DFT results

LaIr4B4 in P42/n, interstitial H
functional: DFT-PBEsol
E_bind (single H interstitial): -0.59 eV
volume change on inserting one H atom: 2.7 Å³
net spin moment change of the simulation cell after inserting one hydrogen atom: 0.00 Bohr magnetons

CaGdPd in P-62m
functional: DFT-PBE
volume per atom: 27 Å3/atom